DFT results

When HgCuAgSiS₄ (space group I4̄, tetragonal) is calculated with DFT-r2SCAN, the average electronic dielectric constant is 8.02.

We ran DFT-r2SCAN on NiSi₃P₄ (space group I4̄2m, tetragonal) and found that its average electronic dielectric constant is 16.02.

We ran DFT-r2SCAN on GaZn₃NdBaO₇ (space group P6₃mc, hexagonal) and found that its average electronic dielectric constant is 3.81.

We ran DFT-r2SCAN on Zn₂Ba₂AsPO (space group Cm, monoclinic) and found that its average electronic dielectric constant is 8.00, its ⟨ε_static⟩ is 22.1, its mean polar phonon frequency is 32 meV and its mean phonon energy is 20 meV.

We ran DFT-r2SCAN on In₂MgCu₂S₅ (space group Cm, monoclinic) and found that its average electronic dielectric constant is 7.35.

We ran r²SCAN+rVV10 and r²SCAN on Bi3O2S3 (space group I4/mmm) and found that its average electronic dielectric constant is 11.89.

We ran DFT-r2SCAN on half-Heusler YPdSb (space group F-43m) and found that its average electronic dielectric constant is 15.69.

We ran DFT-r2SCAN on Sn₂Mg₆Si (space group Immm, orthorhombic) and found that its average electronic dielectric constant is 14.49.

When ADP (monoammonium phosphate) (space group I4̄2d, tetragonal) is calculated with DFT-r2SCAN, the average electronic dielectric constant is 2.32.

We ran DFT-r2SCAN on ZnInON (space group Pca21) and found that its average electronic dielectric constant is 6.76.

We ran DFT-r2SCAN on BaZn2P2 (space group I4/mmm) and found that its average electronic dielectric constant is 10.66.

We ran DFT-r2SCAN on Cd2Si2As3P (space group C2) and found that its average electronic dielectric constant is 10.92.

When SrCuAs (space group P63/mmc) is calculated with DFT-r2SCAN, the average electronic dielectric constant is 11.81.

When Sb2SeS2 (space group Pnma) is calculated with r²SCAN+rVV10 and r²SCAN, the average electronic dielectric constant is 19.20.

When Cu₂Bi₂O₂TeSe (space group P4mm, tetragonal) is calculated with DFT-r2SCAN, the average electronic dielectric constant is 14.68.

We ran r²SCAN+rVV10 and r²SCAN on tetraindium tritelluride (space group Pnnm, orthorhombic) and found that its average electronic dielectric constant is 17.01.